First-principles data

crystal  space group  theory  remark  bulk modulus B0 [GPa]
Zn4SSeTe2  P3m1  DFT (PBEsol)  -  58
Lu₂CS  No. 194  HSE06 hybrid DFT  -  118
Hg₃Mg₅S₅Se₃  No. 156  DFT (PBEsol)  -  54
Pt₃Se₂S₆  No. 1  MACE-MPA-0 (machine-learned potential)  -  67
RbK₄AuP₂  No. 166  MACE-MPA-0+D3(BJ) (machine-learned potential)  -  24
MoCuNi2  I-4m2  DFT (PBEsol)  -  238
LuZnPO  R-3m  MACE-MPA-0+D3(BJ) (machine-learned potential)  -  121
In₄Al₂NAs₅  No. 6  DFT (PBEsol)  -  67
Mg2GeSiN4  I-4  PET-OMat-S (machine-learned potential)  -  155
Ti₃VCN  No. 44  DFT (PBEsol)  -  193
Gd₃Na₂InS₆  No. 12  SevenNet-0 (machine-learned potential)  -  43
PbSi₆C  No. 156  DFT (PBEsol)  -  58
RuPtCuAl  Pmmm  DFT (PBEsol)  -  225
NaLi₃Sr₂S₄  No. 8  DFT (PBEsol)  -  44
CuInAl₂Ga₂O₈  No. 44  DFT (PBEsol)  -  179
Ag₂SiSe₃  No. 14  SevenNet-0 (machine-learned potential)  -  26
Co₄AlGa₂Ge  No. 47  PET-OMat-S (machine-learned potential)  -  164
CaSn₂S₃  No. 139  DFT (PBEsol)  -  60
VCuSe2  P63mc  DFT (PBEsol)  -  106
SnGe₄Se₆  No. 12  DFT (PBEsol)  -  44
Mo3S3Se2Te  Cm  GFN1-xTB (tight binding)  doubtful: it relaxed to a cell whose proportions differ from the given one's by over 8%  60
In₂Sc₅TiAg₄  No. 139  SevenNet-0 (machine-learned potential)  doubtful: it relaxed to a cell whose proportions differ from the given one's by over 8%  79
TiTaRuAl  No. 47  PET-MAD-S 1.6 (machine-learned potential)  doubtful: it relaxed to a cell whose proportions differ from the given one's by over 8%  170
Mo₂TiTe₆  No. 12  rVV10  -  39